First-principles data

crystal & space group & functional & volume-specific absorption cross-section σ$_{abs}$/V of a small sphere in H₂O (400–700 nm) [μm²/μm³] & volume-specific absorption cross-section σ$_{abs}$/V of a small sphere in H₂O (700–1350 nm) [μm²/μm³] \\
\hline
CrRhIr & I4mm, #107 & r2SCAN & 8.2 & 2.4 \\
TiTeSe & P2/m, #10 & r2SCAN+rVV10 & 14 & 6.0 \\
Hf2Al3Ge3 & P-4m2 & r2SCAN & 9.2 & 4.2 \\
MoRh$_{2}$Pt$_{2}$ & C2/m, #12 & r2SCAN & 7.0 & 2.4 \\
Ca$_{2}$ScO$_{3}$ & Immm, #71 & r2SCAN & 19 & 47 \\
Ba$_{3}$Bi$_{2}$ZnO$_{9}$ & P$\bar{3}$m1, #164 & r2SCAN & 6.7 & 4.4 \\
Y$_{4}$Mg$_{3}$Bi & R$\bar{3}$m, #166 & r2SCAN & 19 & 4.6 \\
Ti6Nb2Mo & P-3m1 & r2SCAN & 14 & 5.2 \\
Pt$_{9}$CuSb$_{2}$ & P4/mmm, #123 & r2SCAN & 9.6 & 2.5 \\
Hf$_{6}$ZrTi$_{2}$ & P6/mmm, #191 & r2SCAN & 13 & 4.5 \\
CaSc3Ag4 & P4/mmm & r2SCAN & 32 & 10 \\
TaAuZn & P4/nmm, #129 & r2SCAN & 13 & 5.0 \\
NbNiAu & P$\bar{6}$m2, #187 & r2SCAN & 8.0 & 4.7 \\
CaCo$_{2}$Si & R$\bar{3}$m, #166 & r2SCAN & 20 & 6.5 \\
Y$_{2}$RuIrGa & Imm2, #44 & r2SCAN & 14 & 5.7 \\
La$_{3}$OS$_{2}$ & P$\bar{3}$m1, #164 & r2SCAN & 46 & 8.0 \\